Simulation summary

## KPb2LaSe4 [P2/m]
r2SCAN shifted to the HSE06 gap + spin-orbit coupling results
n(589 nm) at 52° from c: 3.34
b-axis refractive index at 589 nm: 3.46
principal refractive index at 589 nm (33° from a): 3.83